Compound, Space group, System, Functional, Remark, Result, measured
ScCo2Si2, I4/mmm, "(101) surface, ending in Co over Si", r²SCAN, -, workfunction 4.81 eV, -
NaBa2ReO6, Fm-3m, "(100) surface, ending in O over 2 Ba, from the bulk band edges", HSE, -, E_vac − E_VBM 5.75 eV, -
monoclinic RbVF₄·2H₂O, #15, "(111̄) slab, outermost layer Rb, subsurface H", r2SCAN+U, -, magnetic moment within the atomic spheres of the uppermost V atoms 1.50 μB, -
2H-AgFeO₂, #194, "(101̄1) slab, outermost layer half a layer of Fe, subsurface O, from the bulk band edges", HSE, -, electron affinity 2.78 eV, -
Pb₀.₃₇₁Zn₀.₆₂₉Se, #216, chemically disordered alloy, r²SCAN, "The cell didn't keep the structure that is given, since its atoms moved up to 1.5 Å from their sites and it was strained by 8%, so its values are those of a distorted form", E_form -0.66 eV atom⁻¹, -
rhombohedral Li₈TaNb₇O₂₄, #146, "N at the O position, 9b site (0.15, 0.67, 0.72)", r2SCAN with HSE06 band edges, -, N_unpaired (q = +3) 0.00; N_unpaired (q = +2) 1; N_unpaired (q = +1) 0.00; N_unpaired (q = -1) 0.00, -
monoclinic Sr₃Fe₂O₈, #12, "(001) slab, outermost layer Sr, subsurface 2 O, from the bulk band edges", r²SCAN, -, E_vac − E_VBM 3.12 eV, -
rhombohedral Ba₃Mn₂O₈, #166, -, r2SCAN+U, -, total magnetic moment per atom 0.00 μB per atom, -
orthorhombic CdSbS₂Cl, #62, Fe at the Sb position, r2SCAN with HSE06 band edges, further charges may be stable, (2+/+) level relative to the valence band maximum 0.19 eV; (2+/+) level's depth below the conduction band minimum 2.21 eV; (+/0) level relative to the valence band maximum 0.22 eV; (+/0) level's depth below the conduction band minimum 2.19 eV; (0/-) level relative to the valence band maximum 1.27 eV; (0/-) level's depth below the conduction band minimum 1.14 eV, -
tetragonal Cu₃FeS₄, #121, "(101) slab, outermost layer S, subsurface Cu, S and Fe", r²SCAN, -, workfunction 6.06 eV, -
monoclinic ZnAs₂O₄, #14, "O vacancy, 4e site, x = 0.5, y = 0.24, z = 0.69, in the growth limit that most favours the defect", r2SCAN+rVV10 with HSE06 band edges, -, "defect formation energy ΔHD,q (q = +2, EF = EV) -1.87 eV; defect formation energy ΔHD,q (q = +1, EF = EV) 0.24 eV; defect formation energy ΔHD,q (q = 0, EF = EV) 1.99 eV; defect formation energy ΔHD,q (q = -1, EF = EV) 5.75 eV; defect formation energy ΔHD,q (q = -2, EF = EV) 9.20 eV", -
4H-ZnS, #186, "P at the S position, 2a site at (0, 0, 0.19)", r2SCAN with HSE06 band edges, -, (2+/+) level relative to the valence band maximum 0.11 eV; (2+/+) level's depth below the conduction band minimum 3.29 eV; (0/-) level relative to the valence band maximum 0.96 eV; (0/-) level's depth below the conduction band minimum 2.44 eV, "ZnS (phase not stated): defect level above the valence band = 550 meV (for P, acceptor)"
Ba(OH)2·H2O, Pmc21, "(120) surface, ending in H over H and Ba", r2SCAN+rVV10, -, γ_surf 0.55 J/m^2, -
tetragonal Ba₃GeO, #140, "(100) slab, outermost layer Ba, subsurface BaGeO", r2SCAN+rVV10, "The ionisation energy lies outside the usual range, so it may be wrong", γ_surf 0.57 J/m^2, -
trigonal Sr₃Ga₃SbSi₂O₁₄, #150, "(101̄0) slab, outermost layer O, subsurface Sr, from the bulk band edges", HSE, -, electron affinity 2.78 eV, -
monoclinic W₂NiP₃, #12, "(001) slab, outermost layer W, subsurface P", r²SCAN, -, workfunction 3.94 eV, -